First-principles data

Within r2SCAN with half a core hole, an O atom (of a hydroxyl; neighbours Zn at 2.00 Å (which has 4 O), In at 2.17 Å (6 O), In at 2.24 Å (6 O); H at 1.020 Å; 1.02 Å from the defect) at interstitial H (charge +1; as a hydroxyl; nearest metals Zn at 2.3 Å, Zn at 2.4 Å, In at 2.4 Å, Zn at 2.4 Å and In at 2.8 Å) in a-InZnO (In:Zn = 1:2) (remark: such values missed their lab check; a learned potential made the glass) is found to have a shift of the onset of the O K-edge absorption (relative to the same atom without the defect) of 1.81 eV and a shift of the centroid of the O K-edge absorption (relative to the same atom without the defect) of 1.77 eV. The band of the bend of CH bonded to two C, Ir and Pt (mixed with the C-C stretch of CH bonded to two C and Pt; C-C stretch of CH2 bonded to C and Ir; the highest in wavenumber of 4 such; one mode per cell) at the reacting site after the step Pt(MeCp)Me3 → C9H15Pt* + H* (Pt(MeCp)Me3 dissociates at a C-H bond of the ring's methyl) on Ir(111) with a (2×2) O adlayer at quarter-monolayer coverage in fcc hollows (1.0 nm² cell) was studied in r2SCAN+rVV10 (remark: such values missed their lab check in r2SCAN+rVV10; the product may have lower forms), where its harmonic wavenumber equals 1190 cm-1. Within r2SCAN on PBEsol geometries, randomly distributed Ga_Al substitutional defects in AlRu [Pm3̄m, No. 221] (25.0 per 100 lattice sites, or 50% of the Al sites) is found to have a density of states at the Fermi level of 0.77 states/(eV atom). the reaction Zr(CH3)(Cp)* → Zr(CH3)* + (Cp)* on Al-terminated D023-ZrAl3(110) was studied in r2SCAN+rVV10//rev-vdW-DF2 (remark: the same calculation in rev-vdW-DF2 missed its lab check), where its activation barrier from the adsorbed reactant equals 2.63 eV. Mg on Zr's site next to Y on Zr's site in monoclinic ZrO2 [P21/c] (in its lowest form at each charge) was studied in DD-r2SCAN (remark: the pair may not be bound; its two charges lie on unlike sites or axes; not checked against measurements), where its transition level above valence band (-1/-3) equals 1.92 eV, its pressure coefficient of the transition level's height above the valence band (-1/-3) equals 8 meV/GPa and its pressure coefficient of the transition level's depth below the conduction band (-1/-3) equals -6 meV/GPa. Within GGA-PBEsol, a vacancy–magnesium defect pair (V_Be–Mg_Be) in bromellite (BeO) (in the lowest form on its migration path) (remark: a rival form or path lies close; not checked against measurements) is found to have a lowest principal value of the elastic dipole (positive if it expands the crystal) (charge -2, Fermi level at the valence band top) of 7.4 eV, a middle principal value of the elastic dipole (positive if it expands the crystal) (charge -2, Fermi level at the valence band top) of 23.8 eV and a highest principal value of the elastic dipole (positive if it expands the crystal) (charge -2, Fermi level at the valence band top) of 23.9 eV. Within PBEsol on HSE06 geometries, Mo on Si's site in 4H-SiC [P63mc] (4H polytype, charge 0, spin 1, on the quasi-cubic site of Si, about C3v symmetry, nucleus: Mo with 4 C at 2.02 to 2.07 Å, part of the defect and with the most spin) (remark: not checked against measurements) is found to have a quadrupole coupling eQVzz/h of ⁹⁵Mo of -1.08 MHz. Within HSE06 on r2SCAN geometries, an O atom (bonded to 1 In and 2 Ga; 3.53 Å from the defect) at an O vacancy with one H 3.9 Å away (charge -1; as H on metal; the missing O was bonded to 2 In and 1 Ga; the metals nearest to the vacant site are In at 1.6 Å, In at 2.0 Å, In at 2.9 Å, In at 3.5 Å and Ga at 3.5 Å) in underdense amorphous InGaZnO₄ of density 5.24 g/cm³ (remark: such values missed their lab check; a learned potential made the glass; metals trap two of the electrons, and in HSE06 such forms are almost never as stable as charge +1; the sign means little, as η is near 1) is found to have a quadrupole coupling C_Q of ¹⁷O of 5.02 MHz. A surface N atom (bonded to 3 Ga, and to C of the adsorbate; level with the adsorbate-free surface's top heavy atom) beside intact adsorbed CO on pristine GaN(101̄0) (coverage 1.01 per nm²) was studied in r2SCAN ΔSCF on r2SCAN+rVV10 geometries (remark: its lab check passed, but had no case like this), where its core-level N 1s binding energy (from the vacuum level of the adsorbate-free surface, calibrated to one measured line) equals 402.01 eV, its core-level N 1s binding-energy shift (relative to the substrate's own line) equals 0.22 eV, its initial-state part of the N 1s shift (relative to the substrate's own line) equals -0.09 eV and its final-state (screening) part of the N 1s shift (relative to the substrate's own line) equals 0.31 eV. Within ωB97M-V//ωB97X-D3(BJ), the gas-phase oxidative addition Rh(C2H4)(acac) + CH4 → RhH(C2H4)(acac)(CH3) (acac: acetylacetonate) is found to have a Eckart tunneling factor at the highest transition state (100 °C) of 1, a Eckart tunneling factor at the highest transition state (200 °C) of 1, a Eckart tunneling factor at the highest transition state (300 °C) of 1 and a Eckart tunneling factor at the highest transition state (400 °C) of 1. Within transition-state theory on r2SCAN+rVV10, the reaction O-Ti(C5H5)(NMe2)2* + H2O → O-Ti(C5H5)(NMe2)(OH)* + HNMe2 (co-reactant's ligand exchange; following O-H* + TiCp(NMe2)3 → O-Ti(C5H5)(NMe2)2* + HNMe2; the grafted Ti is bonded to one O of the surface) on α-cristobalite SiO₂(101) surface with 4.9 single silanol groups/nm² (1.63 nm² cell) (remark: this method missed its lab check on barriers; a higher saddle may lie on the way; a lower path may exist) is found to have a log10 of the rate of crossing the barrier in s⁻¹ (from the gas at 1 Torr, per free site, 100 °C) of 1.4, a log10 of the rate of crossing the barrier in s⁻¹ (from the gas at 1 Torr, per free site, 200 °C) of 1.5, a log10 of the rate of crossing the barrier in s⁻¹ (from the gas at 1 Torr, per free site, 300 °C) of 1.6, a log10 of the rate of crossing the barrier in s⁻¹ (from the gas at 1 Torr, per free site, 400 °C) of 1.7, a log10 of the rate constant of crossing the barrier in s⁻¹ (from the adsorbed state, 100 °C) of 2.7 and a log10 of the rate constant of crossing the barrier in s⁻¹ (from the adsorbed state, 200 °C) of 4.9. A Zn atom (bonded to 5 O at 1.99 to 2.09 Å) in a-GaZnO (Ga:Zn = 5:1) (defect-free, quenched sample 6) was studied in HSE06 on r2SCAN geometries (remark: such values missed their lab check; a learned potential made the glass), where its quadrupole coupling C_Q of ⁶⁷Zn equals 17.0 MHz. Within r2SCAN+rVV10//rev-vdW-DF2, the splitting of adsorbed Al(C2H5)2Cp into adsorbed Al(C₂H₅)₂ and adsorbed cyclopentadienyl on Al/Ni-terminated NiAl(110) (remark: the same calculation in rev-vdW-DF2 missed its lab check; an adsorbate's ring lies on the surface, and has nearly left its metal; no saddle was found on the path) is found to have an energy of the proposed path's top above the adsorbed reactant of 0.20 eV. Within HSE, N-vacancy defect near the interface between HfO₂ and GaN(0001) (0.9 Å into the GaN from interface 2, the N face, (000-1), of GaN against HfO2, at a site bonded to 3 Ga + 1 Hf) (remark: one site in one model; a metastable level; the defect moves or rebonds away from this site; includes a wider rearrangement of the stack; this method missed its lab check) is found to have a transition level above valence band of GaN (+3/+2) of 3.08 eV, a transition level below conduction band of GaN (+3/+2) of 0.13 eV, a transition level above valence band of amorphous HfO2 (+3/+2) of 3.76 eV, a transition level below conduction band of amorphous HfO2 (+3/+2) of 1.80 eV, a transition level above valence band of GaN (+2/+1) of 2.98 eV and a transition level below conduction band of GaN (+2/+1) of 0.23 eV. initially clean m-WO₃(001) after O → 2 Br exchange at 2.8 O sites per nm² (1.08 nm² cell) was studied in r2SCAN+rVV10, where its mean Bader charge before the modification (surface W bonded to 1 Br of the added atoms) equals 3.12 e, its mean Bader charge after the modification (surface W bonded to 1 Br of the added atoms) equals 3.02 e, its mean length of the intact back bonds to O before the modification (surface W bonded to 1 Br of the added atoms) equals 1.929 Å and its mean length of the intact back bonds to O after the modification (surface W bonded to 1 Br of the added atoms) equals 1.908 Å. Within RPBE, O at a vacancy of Cu near Cu on Al's site in Al₃Cu₂ [P3̄m1, No. 164] (replacing one 1a Al atom) (remark: not checked against measurements) is found to have a formation energy relative to that of interstitial O next to a vacancy of Al, vacancy on the 1a Al site of -0.89 eV.